First-principles data

Within GGA-PBE, V2AlO4 [I41/amd] (-1.5% biaxial strain in the (001) plane) is found to have a net magnetic moment of 0.00 μB per atom.